crystal	space group	method	remark	mixing energy relative to MgCdHg2Te4 and MgCdZn2Te4 in the Pmm2 structure [meV/atom]
monoclinic ordered Mg0.25Cd0.25Zn0.375Hg0.125Te	Cm, monoclinic	r2SCANh	doubtful: it includes the strain energy of another functional's geometry	1.497